Calculations on SiH2Cl2 adsorbed on Si-terminated CoSi2(111) precovered with 5.4 Co per nm² (1.12 nm² cell) with rev-vdW-DF2 (remark: an adsorbed state may be short-lived; it may split as it lands) yield a shortest bond from adsorbate Si to surface Co of 2.27 Å, a shortest bond from adsorbate Si to surface Si of 2.64 Å, a shortest bond from adsorbate H to surface Co of 1.53 Å, a shortest bond from adsorbate Cl to surface Co of 2.30 Å, a longest Cl-Si bond length within the adsorbate of 2.22 Å and a longest Si-H bond length within the adsorbate of 1.88 Å.